Simulation summary

* tungsten (110) surface with an ordered (2×1) oxygen adlayer in three-fold hollows at half-monolayer coverage, reaction Ru(EtCp)2 → C14H17Ru* + H* (by C-H scission, with the H going to the surface's O; Ru(EtCp)2 = bis(ethylcyclopentadienyl)ruthenium), 1.13 nm² cell: RPBE//r2SCAN+rVV10 (remark: r2SCAN+rVV10 missed its lab check on barriers) activation energy E_a referenced to the adsorbed state 0.91 eV, E_TS relative to the separated reactants 1.40 eV
* amorphous SiO2 with 4.1 OH/nm², bis(N,N'-diisopropylacetamidinato)cobalt adsorbed on a full inhibitor layer of (dimethylamino)trimethylsilane (bound by SiMe3(NMe2) + H* → SiC3H9* + C2H7N; 2.8 per nm²), 1.45 nm² cell: r2SCAN+rVV10 (remark: one patch of a glass that a learned potential made; the slab has a lower form) shortest cobalt–hydrogen distance, from the molecule to an inhibitor 2.91 angstrom, precursor Co height above the top non-hydrogen atom of the undisturbed layer 2.7 angstrom, Bader net charge of the adsorbate 0.01 e
* bare a-HfO2, (1-ethyl-1,4-cyclohexadiene)(ethylbenzene)ruthenium adsorbed, 1.19 nm² cell: transition-state theory on r2SCAN+rVV10 (remark: one patch of a glass that a learned potential made) Arrhenius parameter E_a of molecular desorption at 250 °C 1.63 eV, log10 of the prefactor of molecular desorption in s⁻¹ at 250 °C 18.6, log10 k_des (k_des in s⁻¹) for desorption of the intact molecule at 150 °C -0.9, log10 k_des (k_des in s⁻¹) for desorption of the intact molecule at 250 °C 2.9, log10 k_des (k_des in s⁻¹) for desorption of the intact molecule at 350 °C 5.4, log10 k_des (k_des in s⁻¹) for desorption of the intact molecule at 450 °C 7.2
* bare Ru(0001), reaction [C4H9Si]H* + Ru(EtCp)2 → [C4H9Si]Ru(EtCp)* + EtCpH (Ru(EtCp)2 = bis(ethylcyclopentadienyl)ruthenium) at a full inhibitor layer of butylsilane (bound by SiH3(nBu) → SiC4H10* + H2; 6.3 per nm²), 1.57 nm² cell, gas at 10 Pa: transition-state theory on rev-vdW-DF2//r2SCAN+rVV10 (remark: not checked against measurements; from a constrained structure, not a true saddle; the reference layer relaxed to a lower form; with estimated vibrations) log10 of the rate constant from the adsorbed state in s⁻¹ at 250 °C -90.9
* pristine TiN(100), Mo(CO)6 adsorbed on a full inhibitor layer of butylphosphonic acid (bound by BuPO3H2 → PC4H10O3* + ½ H2; 5.6 per nm²), less one molecule per cell,, 1.78 nm² cell: optB88-vdW//r2SCAN+rVV10 (remark: not checked against measurements; its electronic state is in doubt) energy of molecular adsorption, with negative values meaning bound -0.73 eV
* Cu(111) (clean surface), dicarbonyl(cyclopentadienyl)cobalt adsorbed on a full inhibitor layer of acetic acid (bound by AcOH → C2H3O2* + ½ H2; 6.7 per nm²), less one molecule per cell,, 1.48 nm² cell, gas at 10 Pa: transition-state theory on optB88-vdW//r2SCAN+rVV10 (remark: not checked against measurements; with estimated vibrations) log10 of the equilibrium fractional coverage of the molecular (non-dissociated) precursor state at 250 °C, ignoring its reactions -6.5
* amorphous WO3 with 4.1 OH per nm² (a model of tungsten's native oxide), carrying the product of Mo(C6H6)2 → Mo(C6H6)* + C6H6, reaction Mo(C6H6)* + H2 → MoH(C6H6)* + H* (with that H on an atom that held the fragment), 1.46 nm² cell: r2SCAN+rVV10 (remark: its electronic state is in doubt; one patch of a glass that a learned potential made; the precursor's own reaction is doubtful) d_TS(H–O) of the bond formed in the reaction 1.35 angstrom, d_TS(Mo–H) of the bond formed in the reaction 1.83 angstrom, interatomic H–H distance at the TS for a bond that breaks 0.95 angstrom, lower bound on the imaginary frequency of the transition state 847 cm-1